Formula; System; Functional; Remark; Isotropic hyperfine parameter for ⁶⁹Ga [MHz]; Gallium-69 principal hyperfine value of least magnitude [MHz]; Principal value of A(⁶⁹Ga) with the second-largest magnitude [MHz]; ⁶⁹Ga hyperfine coupling Azz (largest-magnitude principal value) [MHz]
a-InGaZnO4; "Ga atom (neighbours O at 1.86, 1.88 and 1.89 Å; H at 1.56 Å; nearest metal Ga at 3.05 Å; 1.56 Å from the defect) at an O vacancy holding two H (charge +1; as one H on metal and a hydroxyl; the missing O was bonded to 1 In and 2 Ga; nearest metals Ga at 2.0 Å, Ga at 2.2 Å, In at 2.3 Å, Zn at 2.9 Å and Zn at 3.0 Å)"; r2SCAN; "not checked against measurements; a learned potential made the glass; it may ionize in a larger cell; this method's Ga and In couplings were 30 to 70% too small in two measured radicals; the isotropic part lacks core polarization; this form is never the stable one in HSE06"; 149; 142; 142; 162